The (11-20) surface of Ba3Au (space group R-3m) (11.5 Å film) was studied in LDA, where its density of states within about 0.2 eV of the Fermi energy equals 0.845 states/eV per atom.
Within HSE06, Zr2Ti2C3(001) surface (space group C2/m) (5.3-Å-thick slab) is found to have a density of states within about 0.2 eV of the Fermi energy of 0.479 states/eV per atom.
ScAu4(001) surface (space group I4/m) (4.0-Å-thick slab) was studied in r2SCAN, where its density of states within about 0.2 eV of the Fermi energy equals 0.505 states/eV per atom.
Within LDA, the (11-20) surface of MgLaPd4In2 (space group R-3m) (6.8 Å film) (remark: doubtful) is found to have a density of states within about 0.2 eV of the Fermi energy of 0.576 states/eV per atom.